AM05 run on CuSnSb in F-43m, no. 216 finished: volume = 22 Å³ per atom
EAM (force field) run on Pd2AgAu in P2/m, no. 10 finished: bulk modulus = 165 GPa
HSE06+D3(BJ) run on SO3 in P21/c, +2.25% biaxial strain in the (001) plane, other dimensions held finished: lowest optical phonon at the zone centre (negative if imaginary) = 38.31 cm⁻¹
r2SCAN run on YAu2Ge2 in I4/mmm finished: volume = 20 Å³ per atom
HSE06 run on NbCo2Cu in Fm-3m, no. 225, +1.5% biaxial strain in the (001) plane, other dimensions held finished: lowest optical phonon at the zone centre (negative if imaginary) = 196.3 cm⁻¹
r2SCAN run on Cd2Si2P3As in C2, no. 5 finished: density = 4.262 g/cm³, mean distance to the nearest neighbour = 2.343 Å, lattice constant a = 12.00 Å, lattice constant b = 5.729 Å, lattice constant c = 5.770 Å, β of the conventional cell = 118.2 °
PBEsol run on AcKSe2 in R-3m finished: lowest optical phonon at the zone centre (negative if imaginary) = 84.94 cm⁻¹, mean electronic relative permittivity = 5.100, long-wavelength refractive index (mean over directions) = 2.258, birefringence (extraordinary less ordinary index) = -0.292
HSE06 run on γ-trigermanium tetranitride, -2% uniaxial strain along [001] finished: volume = 10 Å³ per atom
PBEsol run on Co2NiAl in P4/mmm, no. 123 finished: volume = 11 Å³ per atom
r2SCAN run on Mg2Cd2Se2TeS in P1 (remark: without LO-TO splitting) finished: top optical phonon = 322 cm⁻¹
PBEsol run on SrNiBr6 in R-3m finished: density of states within about 0.2 eV of the Fermi level = 0.287 states/eV per atom, shear modulus (Hill average) = 9.21 GPa, Young's modulus (Hill average) = 23.31 GPa, elastic constant C11 = 18.05 GPa, elastic constant C12 = 7.86 GPa, elastic constant C13 = 19.70 GPa
r2SCAN run on MgCd4Te5 in I-4m2, no. 119 finished: lattice constant a = 4.629 Å, lattice constant c = 32.62 Å, density = 5.283 g/cm³, mean distance to the nearest neighbour = 2.827 Å